Simulation summary

Zn<sub>2</sub>O(CO<sub>3</sub>) (Cmcm) by r2SCAN+rVV10 => formation energy from the elements -1.57 eV per atom
molybdenum telluride MoTe (P6<sub>3</sub>/m), no spin by r2SCAN+rVV10 => calculated density 6.83 g/cm³, atomization energy per atom 4.49 eV per atom, Fermi-level density of states 0.433 per eV per atom
zirconium platinum antimonide Zr<sub>3</sub>Pt<sub>4</sub>Sb<sub>4</sub> (Pc) by HSE06 with spin-orbit coupling => offset of the lowest direct bandgap above the fundamental bandgap (HSE06 hybrid functional with spin–orbit interaction) 0.05 eV, decrease in the HSE06 bandgap on including SOC 0.11 eV
Sc3GaN4 (Cmmm) by DFT (r2SCAN) => calculated density 4.95 g/cm³, energy relative to competing phases 167 meV per atom, atomization energy per atom 5.89 eV per atom
titanium tantalum vanadium nitride Ti<sub>2</sub>TaVN<sub>6</sub> (P-4m2) by DFT (r2SCAN) => total magnetic moment per atom 0.00 Bohr magnetons per atom
copper nickel oxide Cu<sub>3</sub>NiO<sub>5</sub> (P-1) by hybrid DFT (HSE06) => maximum local moment m<sub>max</sub> 0.93 μ_B, volume magnetization μ<sub>0M</sub> 0.00 T, energy advantage of parallel spin alignment over the best alternative arrangement -28 meV per magnetic atom
Cr<sub>2</sub>Se<sub>2</sub>S (Pbcn) by r2SCAN+rVV10 => B<sub>0</sub> 98 GPa
tantalum rhenium carbide TaRe<sub>4</sub>C<sub>5</sub> (Amm2), (0 7 1)-oriented surface by DFT (r2SCAN) => surface formation energy 3.40 J m⁻²
barium gallium oxide Ba<sub>2</sub>GaO<sub>3</sub> (P-31m) by DFT (r2SCAN) => total magnetic moment per atom 0.00 Bohr magnetons per atom
AgMn2AlTe4 (P-4m2) by r2SCAN+rVV10 => calculated density 5.50 g/cm³, energy relative to competing phases 64 meV per atom, atomization energy per atom 3.40 eV per atom
rhombohedral MoS<sub>2</sub> by r2SCAN+D4 => calculated density 4.89 g/cm³, energy relative to competing phases -255 meV per atom; vs lab value: density 5.0098 g/cm³ (3R, single crystal)
BC2N (R3m) by hybrid DFT (HSE06) => calculated bandgap energy 5.01 eV; vs lab value: BC2N (phase not stated): band gap 2.0 eV
indium titanium oxide InTiO (Pmmn) by DFT (r2SCAN) => calculated density 5.75 g/cm³, energy relative to competing phases 190 meV per atom, atomization energy per atom 4.99 eV per atom, Fermi-level density of states 0.32 per eV per atom
sodium strontium phosphide NaSrP (P-62m) by the relaxation of a second structure type (r2SCAN) => calculated E<sub>g</sub>^KS(half-Heusler) − E<sub>g</sub>^KS(initial phase) 0.28 eV, volumetric change ΔV/V on adopting the C1_b (half-Heusler) structure 14.6 %
GeWO<sub>5</sub> (Cc) by r2SCAN+rVV10 => total magnetic moment per atom 0.00 Bohr magnetons per atom
RbTiTe2 (C2/m) by DFT (r2SCAN) => volume per atom 41.2 Å3/atom
Pd3C2 (P-1) by DFT (r2SCAN) => volume per atom 13.1 Å3/atom
NbFeCaSrO₆ (C2/c) by r2SCANh => maximum local moment m<sub>max</sub> 3.94 μ_B, volume magnetization μ<sub>0M</sub> 0.00 T, energy advantage of parallel spin alignment over the best alternative arrangement -148 meV per magnetic atom
TaNbSi<sub>2</sub>N<sub>6</sub> (P2<sub>1</sub>) by DFT (r2SCAN) => calculated min. direct gap 1.87 eV
samarium cobalt silicide SmCoSi<sub>2</sub> (Cmcm) by DFT (r2SCAN) => formation energy from the elements -0.74 eV per atom
strontium bismuth iron oxide SrBiFe<sub>3</sub>O<sub>7</sub> (P2<sub>1</sub>) by r2SCAN+U => calculated density 5.40 g/cm³, energy relative to competing phases 53 meV per atom
NiRh<sub>4</sub>Bi<sub>5</sub> intermetallic (P-6m2) by r2SCAN+rVV10 => calculated density 12.35 g/cm³, energy relative to competing phases 31 meV per atom, atomization energy per atom 4.25 eV per atom, Fermi-level density of states 0.58 per eV per atom
NiTiB6N6F6 (P312) by a learned potential, harmonic, on a structure that the potential relaxed and DFT didn't => lowest zone-center optical phonon frequency (MLIP, imaginary shown as negative) 7 1/cm, highest Γ-point phonon frequency without LO-TO splitting (machine-learning potential) 1393 1/cm, phonon ω<sub>min</sub> over cell-doubling q (ML potential, < 0 if imaginary) 3 1/cm, largest imaginary phonon frequency from a machine-learning potential (given as negative, 0 if none) 0 1/cm, highest phonon frequency from a machine-learned interatomic potential 1561 1/cm, average vibrational frequency calculated with a machine-learned force field 633 1/cm
MnFeF5 (P21/c) by r2SCAN+U => volume per atom 13.1 Å3/atom
Sc4ZrN2 (P3m1) by DFT (r2SCAN) => formation energy from the elements -1.24 eV per atom
Mg<sub>5</sub>CBi<sub>2</sub> (C2/m) by r2SCAN+rVV10 => formation energy from the elements -0.11 eV per atom
Li<sub>6</sub>Mn<sub>2</sub>ON<sub>2</sub>S(1 1 0) (Pc) by DFT (r2SCAN) (remark: perhaps lowered by a distortion) => surface formation energy 0.96 J m⁻²
SrTeF<sub>6</sub> (P2<sub>1</sub>2<sub>1</sub>2<sub>1</sub>) by DFT (r2SCAN) => formation energy from the elements -3.00 eV per atom
BaCrRuH6 (Cc) by hybrid DFT (HSE06) => HSE06 mean altermagnetic band splitting 0.129 eV
Fe3CoRh4 (Im-3m) by DFT (r2SCAN) => maximum local moment m<sub>max</sub> 3.43 μ_B, volume magnetization μ<sub>0M</sub> 1.79 T, modulus of the electron spin polarization P(E<sub>F</sub>) 73 %, energy advantage of parallel spin alignment over the best alternative arrangement 126 meV per magnetic atom
SnSb<sub>2</sub>O<sub>7</sub> (C2/c) by r2SCAN+rVV10 => calculated density 6.81 g/cm³, energy relative to competing phases -5 meV per atom, atomization energy per atom 4.54 eV per atom
Co<sub>2</sub>B<sub>6</sub>O<sub>9</sub>ClF<sub>2</sub>(NO<sub>3</sub>) (P3) by r2SCAN+U+rVV10 (remark: the magnetic order is undecided) => total magnetic moment per atom 0.25 Bohr magnetons per atom